First-principles data

With r²SCAN, we obtain for GdYV2O8 (I-4m2) (at 600 K) a κ<sub>L</sub> along a in a single 100 nm grain of 3.0 W m-1 K-1, a κ<sub>L</sub> along b in a single 100 nm grain of 3.0 W m-1 K-1 and a lattice thermal conductivity along the c axis within a single 100 nm grain of 3.8 W m-1 K-1.
Calculations on Mo3Te4 (R-3) (at 600 K) with r²SCAN (remark: metallic, and in good metals electrons carry most of the heat; the lattice part leaves out scattering by electrons, so may be too high) yield a κ<sub>L</sub> along a in a single 100 nm grain of 1.4 W m-1 K-1, a κ<sub>L</sub> along b in a single 100 nm grain of 1.4 W m-1 K-1 and a lattice thermal conductivity along the c axis within a single 100 nm grain of 1.4 W m-1 K-1.
With r²SCAN+U, we obtain for Bi1 Cr1 O6 W1 (P4<sub>2</sub>nm) (300 K) a κ<sub>L</sub> along a in a single 100 nm grain of 3.3 W m-1 K-1, a κ<sub>L</sub> along b in a single 100 nm grain of 3.3 W m-1 K-1 and a lattice thermal conductivity along the c axis within a single 100 nm grain of 2.4 W m-1 K-1.
Calculations on Cu2 Ga1 In1 O4 (P-3m1) (300 K) with r²SCAN yield a κ<sub>L</sub> along a in a single 100 nm grain of 6.2 W m-1 K-1, a κ<sub>L</sub> along b in a single 100 nm grain of 6.2 W m-1 K-1 and a lattice thermal conductivity along the c axis within a single 100 nm grain of 11 W m-1 K-1.